At the CCSD(T)//ωB97X-D3(BJ) level, the gas-phase dissociative ionization e⁻ + CoCp(OH2) → CoCp⁺ + H2O + 2 e⁻ (remark: not checked against measurements; some of this molecule's thresholds have a large triples correction) shows a thermochemical threshold energy at 0 K of 7.76 eV.
According to PBE0-D3(BJ)//ωB97X-D3(BJ), the gas-phase ion-pair formation e⁻ + MoCl4(thf)2 → MoCl3(thf)2⁺ + Cl⁻ + e⁻ (thf: tetrahydrofuran) (remark: not checked against measurements) has a thermochemical threshold energy at 0 K of 5.64 eV.
According to PBE0-D3(BJ)//ωB97X-D3(BJ), the gas-phase ion-pair formation e⁻ + Cr(CO)4(NCMe) → Cr(CO)3(NCMe)⁻ + CO⁺ + e⁻ (NCMe: acetonitrile) (remark: not checked against measurements) has a thermochemical threshold energy at 0 K of 13.66 eV.
According to ωB97M-V//ωB97X-D3(BJ), the gas-phase ion-pair formation e⁻ + Pt(CO)2(PMe3) → Pt(CO)2⁻ + PMe3⁺ + e⁻ (remark: not checked against measurements) has a thermochemical threshold energy at 0 K of 8.36 eV.
According to CCSD(T)//ωB97X-D3(BJ), the gas-phase DEA reaction e⁻ + Si2Br6 → SiBr3⁻ + SiBr3 (parent molecule: hexabromodisilane) (remark: not checked against measurements) has a thermochemical threshold energy at 0 K of 0.09 eV.
At the ωB97M-V//ωB97X-D3(BJ) level, the gas-phase dissociative electron attachment e⁻ + TeMe(NHtBu) → TeMe + NHtBu⁻ (remark: not checked against measurements) shows a thermochemical threshold energy at 0 K of 1.26 eV.
At the ωB97M-V//ωB97X-D3(BJ) level, the gas-phase dissociative ionization e⁻ + Ni(CO)2(NCMe) → Ni(CO)2⁺ + MeCN + 2 e⁻ (NCMe: acetonitrile) (remark: not checked against measurements; unsure, as CCSD(T) disagrees) shows a thermochemical threshold energy at 0 K of 8.17 eV.
At the ωB97M-V//ωB97X-D3(BJ) level, the gas-phase dissociative electron attachment e⁻ + Ni(OH)(iPr-amd) → Ni(iPr-amd) + OH⁻ (iPr-amd: N,N'-diisopropylacetamidinato) (remark: not checked against measurements) shows a thermochemical threshold energy at 0 K of 2.17 eV.
According to CCSD(T)//ωB97X-D3(BJ), the gas-phase EI fragmentation pathway AlH(NiPr2) + e⁻ → Al(NiPr2) + H⁺ + 2e⁻ (remark: not checked against measurements) has a thermochemical threshold energy at 0 K of 15.35 eV.
According to B2GP-PLYP-D3(BJ)//ωB97X-D3(BJ), the gas-phase ion-pair formation e⁻ + Ti(NHtBu)(OMe)3 → Ti(NHtBu)(OMe)2⁺ + OCH3⁻ + e⁻ (remark: not checked against measurements) has a thermochemical threshold energy at 0 K of 8.73 eV.
According to CCSD(T)//ωB97X-D3(BJ), the gas-phase dissociative electron attachment e⁻ + InMe3(C2H4) → InMe2(C2H4)⁻ (as loosely held pieces) + CH3 (remark: not checked against measurements) has a thermochemical threshold energy at 0 K of 1.59 eV.
At the r²SCAN-D4//ωB97X-D3(BJ) level, the gas-phase dissociative electron attachment e⁻ + MoO2(NH2)(iPr-amd) → MoO(NH2)(iPr-amd) + O⁻ (iPr-amd: N,N'-diisopropylacetamidinato) (remark: not checked against measurements) shows a thermochemical threshold energy at 0 K of 4.70 eV.
According to PBE0-D3(BJ)//ωB97X-D3(BJ), the gas-phase dissociative ionization e⁻ + VCl3(NEt2) → VCl2(NEt2) + Cl⁺ + 2 e⁻ (remark: not checked against measurements; a structure keeps a stray imaginary mode) has a thermochemical threshold energy at 0 K of 16.29 eV.
According to ωB97M-V//ωB97X-D3(BJ), the gas-phase dissociative ionization e⁻ + SbH(tBu)2 → SbH(tBu) + tBu⁺ + 2 e⁻ (remark: not checked against measurements) has a thermochemical threshold energy at 0 K of 8.64 eV.
At the PBE0-D3(BJ)//ωB97X-D3(BJ) level, the gas-phase dissociative electron attachment e⁻ + Pt(CO)2(NMe3) → Pt(CO)2⁻ + NMe3 (remark: not checked against measurements) shows a thermochemical threshold energy at 0 K of -0.41 eV.
At the CCSD(T)//ωB97X-D3(BJ) level, the gas-phase dissociative ionization e⁻ + AlMe3(PMe3) → AlMe3⁺ + PMe3 + 2 e⁻ (remark: not checked against measurements) shows a thermochemical threshold energy at 0 K of 9.89 eV.